[r²SCAN] fluorite CaF₂, point defect Pᵢ (remark: the guest may have taken a host atom's site; this charge state isn't settled): shortest P–Ca bond length, q = -2 = 2.48 Å